Simulation summary

formula, space group, case, theory, computed band gap [eV]
CaCd2PdPt, Cmcm, in the CaMg2PdPt lattice, r2SCAN+rVV10, 0.0
Hf3SSe2Te3, P3m1, "-4.5% biaxial strain in (0001), no Poisson relaxation", MN12-SX, 0.0
Mo4InC2As, P-6m2, -, HSE12s, 0.0
CuCo5, P-62m, -, optB88-vdW, 0.0